DFT results

formula  case  theory  remark  result
the aqueous cleavage of the Si-O bond of Si(OH)3-OH by HF  3 further explicit waters, etchant at 1 mol/L, associative path  ωB97M-V/C-PCM//B3LYP-D4  this method missed its lab check; in ωB97M-V/SMD it lies below a neighboring minimum, so is no barrier from that side  Gibbs energy of the second transition state relative to the separated reactants (H transfer, 25 °C) 31.8 kJ/mol
aqueous cleavage of the Si-Si bond of SiH-Si across the dimer of a nine-atom cage cut from Si(100) and capped with H (a cluster model of silicon) by HF  adduct-free direct pathway, 1 M etchant, 3 added explicit waters  LC-ωPBE-D3(BJ)/SMD//B3LYP-D4  this method missed its lab check; in ωB97M-V/SMD it lies below a neighboring minimum, so is no barrier from that side  Gibbs energy of the second transition state relative to the separated reactants (H transfer, 25 °C) 101.1 kJ/mol
aqueous cleavage of the Si-N bond of Si(NH2)3-NHSiH3 (a cluster model of silicon nitride) by NH2OH (by its O)  associative pathway, 3 additional explicit waters, etchant concentration 1 mol/L  ωB97M-V/SMD//B3LYP-D4  this method missed its lab check; in ωB97M-V/SMD it lies below a neighboring minimum, so is no barrier from that side  Gibbs energy of the second transition state relative to the separated reactants (H transfer, 25 °C) 49.7 kJ/mol
H₂O₂-mediated Hf–O bond scission in the HfO₂ model cluster Hf(OH)₂F-OHf(OH)₃ in water without cleavage of the etchant's O–O bond  microsolvated by 3 extra waters, 1 mol/L etchant, metal binds the entering ligand first  ωB97M-V/SMD//B3LYP-D4  this method missed its lab check; in ωB97M-V/SMD it lies below a neighboring minimum, so is no barrier from that side; includes the metal's uptake of water; the metal may hold too few waters; forms with a further bridge, which can be much lower, were left out  Gibbs energy of the second transition state relative to the separated reactants (H transfer, 25 °C) -82.9 kJ/mol; Gibbs energy of the fourth transition state relative to the separated reactants (Hf-O forms and H transfer, 25 °C) -65.8 kJ/mol
the aqueous cleavage of the Ge-O bond of GeCl2(OH)-OGeH3 (a cluster model of GeO2) by HCl  3 further explicit waters, etchant at 1 mol/L, its parts already together, associative path  ωB97M-V/C-PCM//B3LYP-D4  this method missed its lab check; in ωB97M-V/SMD it lies below a neighboring minimum, so is no barrier from that side  Gibbs energy of the second transition state relative to the separated reactants (H transfer, 25 °C) 25.2 kJ/mol
the aqueous cleavage of the Si-N bond of Si(CH2SiH3)(OH)2-NHSiH3 (a cluster model of SiCN) by water (helped by H3PO4)  3 further explicit waters, etchant at 1 mol/L, associative path  ωB97M-V/C-PCM//B3LYP-D4  this method missed its lab check; in ωB97M-V/SMD it lies below a neighboring minimum, so is no barrier from that side  Gibbs energy of the second transition state relative to the separated reactants (H transfer, 25 °C) 28.9 kJ/mol
the aqueous cleavage of the Si-Cl bond of SiH(SiH3)2-Cl (a cluster model of silicon after a halogen's etch) by HF  3 further explicit waters, etchant at 1 mol/L, associative path  r2SCAN-D4/SMD//B3LYP-D4  this method missed its lab check; in ωB97M-V/SMD it lies below a neighboring minimum, so is no barrier from that side  Gibbs energy of the second transition state relative to the separated reactants (Si-Cl breaks and H transfer, 25 °C) -1.5 kJ/mol
reaction of H₃O⁺(aq) with the SiO₂ model cluster Si(OSiH₃)₂(OH)-OSiH₃ that hydrolyzes the Si–O bond  associative pathway, 3 additional explicit waters, etchant concentration 1 mol/L  LC-ωPBE-D3(BJ)/SMD//B3LYP-D4  this method missed its lab check; in ωB97M-V/SMD it lies below a neighboring minimum, so is no barrier from that side; probably too high, as the hydronium must stay beside the bond  Gibbs energy of the second transition state relative to the separated reactants (H transfer, 25 °C) 83.2 kJ/mol
cleavage of the Si–N bond of the silicon nitride cluster model Si(NHSiH₃)(NH₂)₂-NHSiH₃ by HF in aqueous solution  associative pathway, 3 additional explicit waters, etchant concentration 1 mol/L  r2SCAN-D4/SMD//B3LYP-D4  this method missed its lab check; in ωB97M-V/SMD it lies below a neighboring minimum, so is no barrier from that side  Gibbs energy of the second transition state relative to the separated reactants (2 H transfers, 25 °C) 0.4 kJ/mol; Gibbs energy of the third transition state relative to the separated reactants (H transfer, 25 °C) 6.1 kJ/mol; Gibbs energy of the fourth transition state relative to the separated reactants (Si-N breaks, 25 °C) -9.6 kJ/mol
the aqueous cleavage of the Si-O bond of Si(OSiH3)2(OH)-OSiH3 (a cluster model of SiO2) by water (helped by ethylenediamine)  3 further explicit waters, etchant at 1 mol/L, associative path  r2SCAN-D4/SMD//B3LYP-D4  this method missed its lab check; in ωB97M-V/SMD it lies below a neighboring minimum, so is no barrier from that side  Gibbs energy of the second transition state relative to the separated reactants (H transfer, 25 °C) 25.7 kJ/mol
HF-aided reaction of liquid water with Si(SiH₃)₃-Br (a cluster model of silicon after a halogen etch) that breaks the Si-Br bond  associative pathway, 3 additional explicit waters, etchant concentration 1 mol/L  LC-ωPBE-D3(BJ)/SMD//B3LYP-D4  this method missed its lab check; in ωB97M-V/SMD it lies below a neighboring minimum, so is no barrier from that side  Gibbs energy of the second transition state relative to the separated reactants (Si-Br breaks and 2 H transfers, 25 °C) 23.8 kJ/mol
the aqueous cleavage of the Si-N bond of Si(NHSiH3)2F-NHSiH3 (a cluster model of silicon nitride) by HF with acetic acid  3 further explicit waters, etchant at 1 mol/L, its parts already together, associative path  LC-ωPBE-D3(BJ)/SMD//B3LYP-D4  this method missed its lab check; in ωB97M-V/SMD it lies below a neighboring minimum, so is no barrier from that side  Gibbs energy of the second transition state relative to the separated reactants (H transfer, 25 °C) 20.5 kJ/mol
reaction of H₃O⁺(aq) with the GaP model cluster Ga(OH)₂(H₂O)-PH₂ that hydrolyzes the Ga–P bond  extra explicit H2O: 6, etchant: 1 mol/L, reaction type: hydrolysis  LC-ωPBE-D3(BJ)/SMD//B3LYP-D4  this method missed its lab check; in ωB97M-V/SMD it lies below a neighboring minimum, so is no barrier from that side; includes the metal's uptake of water; the metal may hold too few waters  Gibbs energy of the second transition state relative to the separated reactants (Ga-P breaks, 25 °C) -14.8 kJ/mol
breaking of the Ge-Si bond in a cluster model of SiGe, GeH(SiH₃)F-SiH₃, on reaction with OH⁻ in the aqueous phase  associative pathway, 3 additional explicit waters, etchant concentration 1 mol/L  r2SCAN-D4/SMD//B3LYP-D4  this method missed its lab check; no saddle was found, so a constrained structure stands in for it  Gibbs energy of the second transition state relative to the separated reactants (Ge-O forms and Ge-Si breaks, 25 °C) 147.2 kJ/mol
aqueous-phase scission of the zirconium–oxygen bond in Zr(OH)₃-OZr(OH)₃ (a molecular model for ZrO₂) by H₂SO₄  with 3 extra waters treated explicitly, 1 mol L⁻¹ preassembled etchant, metal first coordinates the incoming group  ωB97M-V/C-PCM//B3LYP-D4  this method missed its lab check; in ωB97M-V/SMD it lies below a neighboring minimum, so is no barrier from that side; includes the metal's uptake of water; the metal may hold too few waters; forms with a further bridge, which can be much lower, were left out  Gibbs energy of the second transition state relative to the separated reactants (H transfer, 25 °C) -171.6 kJ/mol
hydrolytic scission of the Si–N linkage of Si(NHSiH₃)₂(OH)-NHSiH₃, a molecular model of silicon nitride, facilitated by 1,2-diaminoethane in aqueous medium  associative pathway, 3 additional explicit waters, etchant concentration 1 mol/L  LC-ωPBE-D3(BJ)/SMD//B3LYP-D4  this method missed its lab check; in ωB97M-V/SMD it lies below a neighboring minimum, so is no barrier from that side  Gibbs energy of the second transition state relative to the separated reactants (H transfer, 25 °C) 54.3 kJ/mol; Gibbs energy of the fourth transition state relative to the separated reactants (Si-N breaks, 25 °C) 32.7 kJ/mol
aqueous cleavage of the Si-O bond of Si(OH)2F-OSiH3 (a cluster model of SiO2) by water (helped by NH4⁺)  associative pathway, 3 additional explicit waters, etchant concentration 1 mol/L  ωB97M-V/SMD//B3LYP-D4  this method missed its lab check; in ωB97M-V/SMD it lies below a neighboring minimum, so is no barrier from that side  Gibbs energy of the second transition state relative to the separated reactants (H transfer, 25 °C) 50.2 kJ/mol; Gibbs energy of the third transition state relative to the separated reactants (H transfer, 25 °C) 54.9 kJ/mol
aqueous-phase scission of the silicon–oxygen bond in Si(OSiH₃)₂(OH)-OSiH₃ (a molecular model for SiO₂) by H₂SO₄  3 additional explicit water molecules, 1 M preassociated etchant, associative pathway  ωB97M-V/SMD//B3LYP-D4  this method missed its lab check; in ωB97M-V/SMD it lies below a neighboring minimum, so is no barrier from that side  Gibbs energy of the second transition state relative to the separated reactants (Si-O breaks, 25 °C) 66.9 kJ/mol
aqueous BF₂-OSi(OH)₃ + H2O reaction with H₃PO₄ assistance (B-O cleavage, borosilicate glass cluster model)  associative pathway, 3 additional explicit waters, etchant concentration 1 mol/L  LC-ωPBE-D3(BJ)/SMD//B3LYP-D4  this method missed its lab check; in ωB97M-V/SMD it lies below a neighboring minimum, so is no barrier from that side  Gibbs energy of the second transition state relative to the separated reactants (2 H transfers, 25 °C) -19.5 kJ/mol
breaking of the Si-Ge bond in a cluster model of SiGe, SiH₂(GeH₃)-GeH₃, on reaction with H₂F₃⁻ in the aqueous phase  associative pathway, 3 additional explicit waters, etchant concentration 1 mol/L  ωB97M-V/SMD//B3LYP-D4  this method missed its lab check; no saddle was found, so a constrained structure stands in for it  Gibbs energy of the second transition state relative to the separated reactants (Si-Ge breaks, 25 °C) 84.4 kJ/mol
water attack on the SiN_x model cluster SiF₃-NHSiH₃ in the aqueous phase with rupture of the Si–N bond  microsolvated by 3 additional waters, in pure water, associative channel  DLPNO-CCSD(T)/CBS//B3LYP-D4 plus ωB97M-V/SMD solvation  this method missed its lab check; in ωB97M-V/SMD it lies below a neighboring minimum, so is no barrier from that side  Gibbs energy of the second transition state relative to the separated reactants (H transfer, 25 °C) 18.5 kJ/mol
aqueous cleavage of the Si-O bond of Si(OSi(OH)3)2F-OSi(OH)3 (a cluster model of SiO2) by acid hydrolysis with H3O⁺  associative pathway, 3 additional explicit waters, etchant concentration 1 mol/L  ωB97M-V/C-PCM//B3LYP-D4  this method missed its lab check; in ωB97M-V/SMD it lies below a neighboring minimum, so is no barrier from that side; probably too high, as the hydronium must stay beside the bond  Gibbs energy of the second transition state relative to the separated reactants (H transfer, 25 °C) 86.1 kJ/mol; Gibbs energy of the third transition state relative to the separated reactants (Si-O breaks and H transfer, 25 °C) 85.4 kJ/mol
the aqueous cleavage of the In-P bond of In(OH)2(H2O)-PH2 (a cluster model of InP) by water  3 further explicit waters, in pure water, hydrolysis  ωB97M-V/C-PCM//B3LYP-D4  this method missed its lab check; no saddle was found, so a constrained structure stands in for it; includes the metal's uptake of water; the metal may hold too few waters  Gibbs energy of the second transition state relative to the separated reactants (In-P breaks, 25 °C) 109.5 kJ/mol
Ge–H bond-breaking reaction of Ge(SiH₃)F₂–H, a cluster model for SiGe, with HF₂⁻(aq)  associative pathway, 3 additional explicit waters, etchant concentration 1 mol/L  LC-ωPBE-D3(BJ)/SMD//B3LYP-D4  this method missed its lab check; in ωB97M-V/SMD it lies below a neighboring minimum, so is no barrier from that side  Gibbs energy of the second transition state relative to the separated reactants (Ge-F forms and 2 H transfers, 25 °C) 59.0 kJ/mol
aqueous cleavage of the B-O bond of [B(OH)F2-OSiH3]⁻ (a cluster model of borosilicate glass) by HF  3 additional explicit water molecules, 1 M etchant, dissociative pathway  ωB97M-V/SMD//B3LYP-D4  this method missed its lab check; no saddle was found, so a constrained structure stands in for it  Gibbs energy of the second transition state relative to the separated reactants (B-F forms, 25 °C) 73.4 kJ/mol
the aqueous cleavage of the Ge-O bond of Ge(OH)3-OSiH3 (a cluster model of SiGe's oxide) by acid hydrolysis with H3O⁺  3 further explicit waters, etchant at 1 mol/L, associative path  ωB97M-V/SMD//B3LYP-D4  this method missed its lab check; in ωB97M-V/SMD it lies below a neighboring minimum, so is no barrier from that side; probably too high, as the hydronium must stay beside the bond  Gibbs energy of the second transition state relative to the separated reactants (H transfer, 25 °C) 50.6 kJ/mol
breaking of the Ga-As bond in a cluster model of GaAs, GaCl₂(H₂O)-AsH₂, on reaction with OH⁻ in the aqueous phase  extra explicit H2O: 3, etchant: 1 mol/L, reaction type: hydrolysis  LC-ωPBE-D3(BJ)/SMD//B3LYP-D4  this method missed its lab check; in ωB97M-V/SMD it lies below a neighboring minimum, so is no barrier from that side; includes the metal's uptake of water; the metal may hold too few waters  Gibbs energy of the second transition state relative to the separated reactants (H transfer, 25 °C) 19.0 kJ/mol
aqueous cleavage of the Si-O bond of Si(CH2SiH3)(OH)2-OSiH3 (a cluster model of a low-k film or a silane's monolayer) by HF  associative pathway, 3 additional explicit waters, etchant concentration 1 mol/L  r2SCAN-D4/SMD//B3LYP-D4  this method missed its lab check; in ωB97M-V/SMD it lies below a neighboring minimum, so is no barrier from that side  Gibbs energy of the second transition state relative to the separated reactants (H transfer, 25 °C) 44.9 kJ/mol; Gibbs energy of the third transition state relative to the separated reactants (Si-O breaks, 25 °C) 43.4 kJ/mol
aqueous cleavage of the Si-Si bond of SiF-Si across the dimer of a nine-atom cage cut from Si(100) and capped with H (a cluster model of silicon) by F⁻  associative pathway, 3 additional explicit waters, etchant concentration 1 mol/L  ωB97M-V/SMD//B3LYP-D4  this method missed its lab check; no saddle was found, so a constrained structure stands in for it  Gibbs energy of the second transition state relative to the separated reactants (Si-Si breaks, 25 °C) 26.9 kJ/mol; Gibbs energy of the third transition state relative to the separated reactants (Si-O forms, 25 °C) 28.6 kJ/mol
the aqueous cleavage of the B-N bond of B(OH)2-NHBH2 (a cluster model of boron nitride) by HF with H3O⁺  3 further explicit waters, etchant at 1 mol/L, its parts already together, associative path  ωB97M-V/SMD//B3LYP-D4  this method missed its lab check; in ωB97M-V/SMD it lies below a neighboring minimum, so is no barrier from that side  Gibbs energy of the second transition state relative to the separated reactants (H transfer, 25 °C) 32.0 kJ/mol
aqueous cleavage of the Si-B bond of SiH2(OH)-BH3⁻ (a cluster model of boron-doped silicon) by HF  adduct-free direct pathway, 1 M etchant, 3 added explicit waters  ωB97M-V/C-PCM//B3LYP-D4  this method missed its lab check; no saddle was found, so a constrained structure stands in for it  Gibbs energy of the second transition state relative to the separated reactants (Si-F forms and Si-B breaks, 25 °C) 42.5 kJ/mol
the aqueous cleavage of the Si-O bond of Si(OSiH3)2(OH)-OSiH3 (a cluster model of SiO2) by HF with acetic acid  3 further explicit waters, etchant at 1 mol/L, its parts already together, associative path  r2SCAN-D4/SMD//B3LYP-D4  this method missed its lab check; in ωB97M-V/SMD it lies below a neighboring minimum, so is no barrier from that side  Gibbs energy of the second transition state relative to the separated reactants (H transfer, 25 °C) 36.6 kJ/mol; Gibbs energy of the third transition state relative to the separated reactants (Si-O breaks, 25 °C) 41.6 kJ/mol